{"compound": "Ti2Co3NiSiGe3", "space_group": "P1", "method": "DFT-r2SCAN", "atomic volume [A^3/atom]": 13.4}
{"compound": "Tl2CdSiTe4", "space_group": "I-42m", "method": "DFT-PBEsol", "atomic volume [A^3/atom]": 30.3}
{"compound": "Nb11 Ta1", "space_group": "Immm, no. 71", "method": "MACE-MPA-0 (machine-learned potential)", "remark": "doubtful: it relaxed to a cell whose proportions differ from the given one's by over 8%", "atomic volume [A^3/atom]": 18.3}
{"compound": "Hg1 Mg1 S2", "space_group": "Cm, no. 8", "method": "DFT-r2SCAN", "atomic volume [A^3/atom]": 24.2}
{"compound": "Sn3S3Se2Te", "space_group": "Cm", "method": "r2SCAN+D3(BJ)", "atomic volume [A^3/atom]": 25.8}
{"compound": "Ga1 Pd1 Zr2", "space_group": "P4/mmm, no. 123", "method": "DFT-PBEsol", "atomic volume [A^3/atom]": 17.8}
{"compound": "Au1 O1 Rb1", "space_group": "I4/mmm, no. 139", "method": "r2SCAN+D3(BJ)-ATM", "atomic volume [A^3/atom]": 23.6}
{"compound": "Ag1 Ga2 S5 Sb1", "space_group": "P3m1, no. 156", "method": "PET-OMat-S+D3(BJ) (machine-learned potential)", "atomic volume [A^3/atom]": 21.8}
{"compound": "As1 Ga3 P2", "space_group": "Cc, no. 9", "method": "DFT-PBEsol", "atomic volume [A^3/atom]": 20.9}
{"compound": "As1 Ba2 Ca2 P3 Sn2", "space_group": "Cm, no. 8", "method": "DFT-r2SCAN", "atomic volume [A^3/atom]": 29.1}
{"compound": "Ga2 Rh1 Sc3", "space_group": "P4/mmm, no. 123", "method": "r2SCAN+D3(BJ)-ATM", "atomic volume [A^3/atom]": 17.7}
{"compound": "La2 Lu1 O6 Y1", "space_group": "R3, no. 146", "method": "DFT-r2SCAN", "atomic volume [A^3/atom]": 15.8}